DFT results

Within HSE06, the point defect Hg_{Cd} (site 4 of 7) in Cd₇SSe₂Te₄ [Cm] (1 in 14) (remark: doubtful: it includes the strain energy of another functional's geometry) is found to have a substitution energy of 0.90 eV.
The point defect Ni_{Al} in MoSi2-type Au₂Al [I4/mmm] (1 in 9) was studied in r²SCAN, where its substitution energy equals 1.13 eV.
Within MS-B86bl, Lu substituting for Sn in L12 Ni3Sn [Pm-3m] (1 in 8) (remark: doubtful: it includes the strain energy of another functional's geometry) is found to have a substitution energy of -0.09 eV.
Within SevenNet-l3i5 (machine-learned potential), Ta substituting for V in 2H-VS2 [P63/mmc] (1 in 8) (remark: doubtful: it includes the strain energy of another functional's geometry) is found to have a substitution energy of -0.36 eV.
Within r2SCAN+SOC, the point defect La_{Ba} in BaYB₁₂ [Fm3̄m] (1 in 4) is found to have a substitution energy of -0.81 eV.
Ag substituting for V in tetragonal scheelite BiVO4 [I41/a] (1 in 4) was studied in PBEsol, where its substitution energy equals 11.14 eV.
Within r2SCAN+rVV10, the point defect Co_{Ru} in WC-type RuB (1 in 18) is found to have a substitution energy of 1.11 eV.
Within HSE06, the point defect Bi_{Ti} in Ag₄TiTe₄ [I4̄2m] (1 in 4) (remark: doubtful: it includes the strain energy of another functional's geometry) is found to have a substitution energy of 3.44 eV.
Within r2SCAN+SOC, In substituting for Zn (site 3 of 3) in Mg3Cd2Zn3O8 [Pm] (1 in 6) (remark: doubtful: it includes the strain energy of another functional's geometry) is found to have a substitution energy of 0.29 eV.
Within PBEsol, the point defect Ni_{Cr} (site 2 of 2) in Cr₂WMoC₄ [Pmm2] (1 in 8) is found to have a substitution energy of 2.50 eV.
Pb substituting for Bi in Rh3GeBi2 [Cm] (1 in 12) was studied in HSE06, where its substitution energy equals 0.23 eV.
Within r2SCAN+rVV10, the point defect Mn_{Ag} (5-fold site) in triclinic Ag₂Mo₂O₇ (1 in 8) (remark: doubtful: it includes the strain energy of another functional's geometry) is found to have a substitution energy of -2.28 eV.